{"formula": "MgO (magnesium oxide)", "case": "Ga(Mg)-Vac(Mg), charge +2, spin 3/2, about C2v symmetry, nucleus: Mg with 6 O at 2.00 to 2.23 Å, 2.23 Å from the atom with the most spin, mean of 2 alike", "xc": "HSE06", "remark": "the isotropic part lacks core polarization", "²⁵Mg HFC principal component A_ii (smallest in magnitude) [MHz]": 1.32, "²⁵Mg HFC principal component A_ii (middle in magnitude) [MHz]": 2.14, "largest-magnitude principal value of the ²⁵Mg hyperfine tensor [MHz]": 2.14}
{"formula": "Ti(0001) at a terrace loading of 3.4 I/nm²", "case": "etch step *TiI2 + *I → TiI3(g) (the Ti is an adatom, and takes I from the terrace), 1.19 nm² cell", "xc": "RPBE//r2SCAN+rVV10", "remark": "not checked against measurements; its electronic state is in doubt; r2SCAN+rVV10's magnetism here may be an artefact", "reaction energy, final state the adsorbed product in its most stable form found [eV]": -0.01}
{"formula": "oxygen interstitial (O_i) in a-In-Ga-Zn-O with In:Ga:Zn = 3:2:1", "case": "at a site where it rests at charge 0 as a peroxide ion, with O bonded to Ga at 1.88 Å, In at 2.26 Å, and O bonded to In at 2.10 Å, In at 2.24 Å, Fermi level at the conduction band minimum, against ½O2", "xc": "HSE06", "remark": "a learned potential made the glass; not checked against measurements, and a related check on crystals missed; a single hole may be bound too weakly; one site in one model", "energy of formation for charge state -1 [eV]": 0.58}
{"formula": "WZ Zn0.67Mg0.33O(0001) between (0001)-oriented ruthenium plates with no voltage across them", "case": "8 cation planes thick, ordered alloy with zigzag chains of the rarer cation, hcp Ru strained to fit the film, abrupt single-domain model, at the interface that the polarization points away from", "xc": "r2SCAN+rVV10", "remark": "not checked against measurements", "film–electrode spacing, measured from the outermost cations to the first electrode plane [Å]": 2.73, "buckling Δz of the first electrode plane [Å]": 0.16, "Bader charge per unit area of the electrode half nearer the interface [e/nm²]": 2.72, "average net Bader charge of the outermost O in the film [e]": -1.30, "furthest extent of the film's oxygen beyond its last cation layer towards the electrode [Å]": 0.75}
{"formula": "InN (indium nitride)", "case": "As(N) defect, neutral, 1e20 defects/cm³", "xc": "r2SCAN + T-matrix and Boltzmann transport", "remark": "this method missed its lab check", "average phonon-defect relaxation rate 1/τ at 0.5 THz, mass mismatch only [ns⁻¹]": 0.0057, "average phonon-defect relaxation rate 1/τ at 1 THz, mass mismatch only [ns⁻¹]": 0.096, "average phonon-defect relaxation rate 1/τ at 1.5 THz, mass mismatch only [ns⁻¹]": 0.54, "average phonon-defect relaxation rate 1/τ at 2 THz, mass mismatch only [ns⁻¹]": 2.2, "average phonon-defect relaxation rate 1/τ at 3 THz, mass mismatch only [ns⁻¹]": 8.6, "average phonon-defect relaxation rate 1/τ at 4 THz, mass mismatch only [ns⁻¹]": 5.1}
{"formula": "hexagonal GaN (gallium nitride)", "sg": "P63mc, no. 186", "case": "N vacancy at the perfect basal screw dislocation, Burgers vector 1/3⟨11-20⟩, line along ⟨11-20⟩, core structure: shuffle set, in the middle of a six-membered ring, one defect per 12.7 Å of line", "xc": "r2SCAN", "remark": "this method missed its lab check in Si; the core shifts or is rebuilt, so it depends on the defects' spacing", "binding energy to the dislocation in charge state +1 (positive = attractive) [eV]": 1.81}
{"formula": "clean AlN(10-10)", "case": "ordered monolayer of the amine C6H7N (R-NH2 → RNH2*, R = phenyl), 2.59 molecules per nm², 2 per cell", "xc": "rev-vdW-DF2", "remark": "this kind of calculation missed its lab check; such tilts were far too large; protons moved, so the layer isn't quite the equation's product", "average chain tilt angle with respect to the surface normal [°]": 66}
{"formula": "hydroxylated monoclinic ZrO2 (-111) facet with 4.5 μ-OH groups per nm²", "case": "C atom (in C4H11N2Zr; bonded to 2 H, N and Zr, and to Zr of the surface) of the adsorbed product of the step O-Zr(NMe2)3* → O-Zr(NMe2)(NMeCH2)* + HNMe2 (earlier: Zr(NMe2)4 binds at O-H and loses NMe2 as HNMe2), coverage 0.75 per nm²", "xc": "r2SCAN ΔSCF on r2SCAN+rVV10 geometries", "remark": "its lab check passed, but had no case like this; the product may have lower forms", "C 1s core ionization energy (relative to the vacuum level of the surface with no adsorbate, calibrated using one experimental peak) [eV]": 288.51}
{"formula": "orthorhombic ordered Mg0.5Zn0.5O", "sg": "Pmc21, no. 26", "case": "Cu(Mg) defect, an ordered alloy", "xc": "HSE06", "remark": "this method missed its lab check on levels", "photoluminescence linewidth at 300 K for recombination of a conduction-band electron with the defect in charge state +1 [eV]": 0.63}
{"formula": "reaction HfCp2(NH)* + H* → HfCp(NH)* + CpH* on Hf/N-terminated HfN(100)", "xc": "harmonic transition-state theory on r2SCAN+rVV10//rev-vdW-DF2", "remark": "the same calculation in rev-vdW-DF2 missed its lab check on barriers; the saddle is only one stage's, and another may be higher; the barrier may be far too high, as the path may not begin at the reactant's lowest pose; DFT didn't follow the whole path", "lg(k_rev/s⁻¹) at 300 °C, site-normalised, unit coverages": -1.6}
{"formula": "Al2SbAs", "sg": "P-4m2", "case": "H on As's site, an ordered alloy", "xc": "r2SCAN+rVV10 with HSE06 band edges", "remark": "spin-orbit coupling matters here, and is left out; a charge may not be stable", "trap level E_t − E_v (0/−) [eV]": 1.30, "trap depth E_c − E_t (0/−) [eV]": 0.04}
{"formula": "GaN(11-20) surface without adsorbates", "case": "neutral B atom on Ga's site, 1.14 nm² cell", "xc": "HSE06-D3(BJ)//r2SCAN+rVV10", "remark": "r2SCAN+rVV10 missed its lab check", "segregation energy from the fifth atomic layer to the top atomic layer (negative if favourable) [eV]": -2.23, "segregation energy, atomic layer 5 → atomic layer 2 (negative values favor segregation) [eV]": -0.41, "relative energy of the impurity in the third vs. the fifth atomic layer (negative if the third is more stable) [eV]": -0.01, "E_seg(5→4) (negative = favourable) [eV]": -0.10}
{"formula": "reaction Co(CH2CHCH2)(CO)3* → Co(CO)3* + CH2CHCH2* on the Co/Si termination of CoSi(100) precovered by I at 5.1 per nm²", "case": "1.56 nm² cell", "xc": "optB88-vdW//rev-vdW-DF2", "remark": "the same calculation in rev-vdW-DF2 missed its lab check on clean surfaces' barriers; it binds differently on the clean surface", "ΔE_a,app (covered − clean), with gas-phase reference states [eV]": 1.03}
{"formula": "a-In2O3", "case": "O atom (bonded to 4 In; 3.88 Å from the defect) at interstitial H (charge -1; as a hydroxyl; nearest metals In at 2.4 Å, In at 2.5 Å, In at 2.7 Å, In at 2.9 Å and In at 2.9 Å)", "xc": "r2SCAN", "remark": "not checked against measurements; a learned potential made the glass; it may ionize in a larger cell; metals trap two of the electrons, and in HSE06 such forms are almost never as stable as charge +1; includes a lasting rearrangement of the glass; without the cell's charged background, about 0.2 eV higher per unit of positive charge; with the core hole its sign may differ", "initial-state O 1s core-level binding energy shift relative to the O average in the defect-free film [eV]": 0.25, "initial-state O 1s core-level binding energy shift relative to the same atom in the defect-free structure [eV]": 0.21}
{"formula": "protonolysis reaction NiCl2(g) + PH3(g) → Ni(PH2)Cl(g) + HCl(g)", "xc": "transition-state theory with Eckart tunneling on PBE0-D3(BJ)//ωB97X-D3(BJ)", "remark": "the same calculation in ωB97M-V missed its lab check on rates", "log₁₀ of the rate coefficient in cm³ molecule⁻¹ s⁻¹ at 100 °C in the high-pressure limit": -20.7, "log₁₀ of the rate coefficient in cm³ molecule⁻¹ s⁻¹ at 200 °C in the high-pressure limit": -18.8, "log₁₀ of the rate coefficient in cm³ molecule⁻¹ s⁻¹ at 300 °C in the high-pressure limit": -17.6, "log₁₀ of the rate coefficient in cm³ molecule⁻¹ s⁻¹ at 400 °C in the high-pressure limit": -16.7}
{"formula": "tungsten adatom on hafnium (0001)", "xc": "PBEsol", "remark": "functionals disagree on its spin", "closest Hf separation at the diffusion saddle point (lowest-barrier hop) [Å]": 2.53, "transition-state height above the clean surface's topmost atom, for the lowest-barrier hop [Å]": 1.78, "size of the adatom's Hirshfeld spin moment at the activated state of the easiest hop [Bohr magnetons]": 0.91}
{"formula": "(110) surface of ZnF2", "case": "reaction Zn(dmae)2* → Zn vacancy + Zn(dmae)2(g) (dmae = 2-dimethylaminoethoxide) at a top Zn atom (originally bonded to 5 F), 1.65 nm² cell", "xc": "RPBE//r2SCAN+rVV10", "remark": "not checked against measurements; a state may be metastable", "energy to desorb the etch product [eV]": 1.18}
{"formula": "rutile SnO2", "sg": "P42/mnm", "case": "Ca on Sn's site, net spin 3 μB at charge +1 and 2 μB at charge 0", "xc": "HISS + one-dimensional multiphonon theory with HSE06 coupling", "remark": "the spin is unsure; near or past the s-wave limit, so it only shows fast capture; such values missed their lab check badly, and real capture can be far faster", "hole trapping cross-section at 300 K, direct multiphonon mechanism, trap charge 0 before capture [cm²]": 2.2e-14}
{"formula": "cubic ZrC (zirconium carbide)", "sg": "Fm-3m, no. 225", "case": "Au(C) defect", "xc": "r2SCAN", "remark": "not checked against measurements", "heat of solution of gold (references: bulk Au, diamond-phase carbon) [eV]": 3.69}
{"formula": "reduced-density amorphous InGaZnO4 (ρ = 5.53 g cm⁻³)", "case": "Ga atom (bonded to 4 O; 3.80 Å from the defect) at interstitial H (charge +1; as a hydroxyl; nearest metals In at 2.5 Å, In at 2.6 Å, Ga at 2.9 Å, In at 3.2 Å and In at 3.5 Å)", "xc": "r2SCAN", "remark": "not checked against measurements; a learned potential made the glass; without the cell's charged background, about 0.2 eV higher per unit of positive charge; with the core hole its sign may differ", "initial-state Ga 1s core-level binding energy shift relative to the Ga average in the defect-free film [eV]": 0.15, "initial-state Ga 1s core-level binding energy shift relative to the same atom in the defect-free structure [eV]": 0.00}
{"formula": "In-Zn-O in the amorphous phase (In:Zn at. ratio 5:1)", "case": "O atom (bonded to 3 In; 3.26 Å from the defect) at an O vacancy holding one H (charge +1; as H on metal; the missing O was bonded to 3 In; nearest metals In at 2.0 Å, In at 2.3 Å, In at 2.3 Å, Zn at 3.0 Å and In at 3.4 Å)", "xc": "HSE06 on r2SCAN geometries", "remark": "such values missed their lab check; a learned potential made the glass", "¹⁷O C_Q [MHz]": 4.97}
{"formula": "the reaction SiH2I2* → SiH2I* + I* on Si-terminated tetragonal MoSi2(112) precovered with 5.6 I per nm²", "case": "1.24 nm² cell", "xc": "harmonic transition-state theory on optB88-vdW//rev-vdW-DF2", "remark": "the same calculation in rev-vdW-DF2 missed its lab check on clean surfaces' barriers; the surface itself rearranges; the barrier may be far too high, as the path may not begin at the reactant's lowest pose; the layer rearranges into a higher form than its reference, and a lower one may exist; the search may have missed a lower arrangement of the layer", "log10 of the forward rate coefficient in s⁻¹ at 200 °C": -2.2, "log10 of the forward rate coefficient in s⁻¹ at 300 °C": 0.4, "log10 of the forward rate coefficient in s⁻¹ at 400 °C": 2.1}
{"formula": "theta-alumina", "case": "Hf(Al)-Vac(Al), charge +1, spin 3/2, on the Al site with 4 O at a mean 1.77 Å and the Al site with 4 O at a mean 1.77 Å, about Cs symmetry, nucleus: Al with 6 O at 1.81 to 2.01 Å, 3.51 Å from the atom with the most spin", "xc": "PBEsol on HSE06 geometries", "remark": "the ground state is unsure", "quadrupole coupling constant C_Q(²⁷Al) [MHz]": -7.11, "Voronoi atomic spin population ρ [electrons]": -0.003}
{"formula": "H3PO4-driven scission of the Ge–O bond of Ge(GeH3)3–OGeH3, a cluster model of native germanium oxide, in aqueous solution", "case": "3 further explicit waters, etchant at 1 mol/L, associative path", "xc": "r2SCAN-D4/SMD//B3LYP-D4", "remark": "this method missed its lab check", "Gibbs energy of activation at 25 °C taken as the largest increase from the reactants or any preceding minimum [kJ/mol]": 63.6, "lg(k/s⁻¹) per bond from Eyring theory at 25 °C and c(etchant) = 1 mol/L": 1.6}
{"formula": "hydroxylated monoclinic HfO2 (001) facet with 7.6 μ-OH groups per nm²", "case": "surface Hf atom (bonded to 6 O, and to O of the adsorbate; 1.1 Å below the adsorbate-free surface's top heavy atom) beside intact adsorbed HCOOH, coverage 0.95 per nm²", "xc": "r2SCAN+rVV10", "remark": "at best metastable, as a reacted form is lower", "min. Hf-O bond distance [Å]": 1.99, "maximum Hf–O bond length [Å]": 2.24, "hafnium–oxygen bond distance to the adsorbate [Å]": 2.32}
{"formula": "ZrO2 in the tetragonal P42/nmc phase with 12.5% cerium substitution on the cation sublattice", "case": "clamped to the polar phase's (111) plane at 0% biaxial strain, in its own lowest orientation, one quasi-random Zr28Ce4O64 cell", "xc": "PBEsol", "remark": "not checked against measurements", "calculated energy band gap (counting any defect levels) [eV]": 2.31}
{"formula": "bare Pd(111)", "case": "surface Pd atom (bonded to 9 Pd, and to N of the adsorbate; 0.1 Å above the adsorbate-free surface's top heavy atom) beside reacted SiH(NMe2)3 (split into C6H18N3Si (on Pd) and H (on Pd)), coverage 0.95 per nm²", "xc": "r2SCAN on r2SCAN+rVV10 geometries", "remark": "other products may be lower", "ground-state partial charge on Pd from Bader analysis [e]": 0.08, "final-state partial charge on Pd from Bader analysis, including the charge of the core hole [e]": 0.24}
{"formula": "Mo2C", "sg": "Pbcn", "case": "dissolved Ir, rich limits set by the pure elements or spontaneous vacancies, ignoring other compounds", "xc": "r2SCAN", "remark": "not checked against measurements; a lower, disordered structure isn't counted; this route is in doubt", "activation energy for interstitial diffusion at equilibrium under Mo-rich conditions, referenced to the most stable site [eV]": 5.15, "activation energy for interstitial diffusion at equilibrium under C-rich conditions, referenced to the most stable site [eV]": 5.40}
{"formula": "amorphous indium gallium zinc oxide with an atomic ratio of In:Ga:Zn = 2:1:3", "case": "O atom (bonded to 1 In and 3 Zn at 2.02 to 2.26 Å), defect-free, quenched sample 5", "xc": "HSE06 on r2SCAN geometries", "remark": "such values missed their lab check; a learned potential made the glass", "¹⁷O C_Q [MHz]": 2.57}
{"formula": "amorphous In-Ga-Zn oxide (In:Ga:Zn = 2:3:1)", "case": "O atom (neighbours In at 2.08 Å (which has 5 O), Ga at 2.11 Å (5 O), In at 2.14 Å (5 O), Zn at 2.14 Å (4 O); 2.79 Å from the defect) at an O vacancy (charge +2; the missing O was bonded to 1 In, 1 Ga and 1 Zn; nearest metals Zn at 2.3 Å, In at 2.4 Å, Ga at 2.6 Å, In at 3.0 Å and In at 3.2 Å)", "xc": "LAK on r2SCAN geometries", "remark": "such values missed their lab check; a learned potential made the glass; includes a lasting rearrangement of the glass", "¹⁷O C_Q [MHz]": 2.04, "η_Q": 0.73}
{"formula": "intermediate in the aqueous cleavage of the Si-C bond of Si(OH)3-CH2F (a cluster model of a low-k film, as made or after a plasma) by HF2⁻", "case": "3 further explicit waters, etchant at 1 mol/L, associative path; at this point: adduct", "xc": "ωB97M-V/SMD//B3LYP-D4", "WBI of the Si–C bond to the leaving group": 0.72, "central Si atomic charge (IAO) [e]": 1.81, "IAO charge q(C) of the leaving atom [e]": -0.38, "new-bond Si–F Wiberg index": 0.44}
{"formula": "gaseous Ta(CH3)2BrCl2", "xc": "ωB97X-D3(BJ)", "permanent electric dipole moment (μ) [D]": 1.35}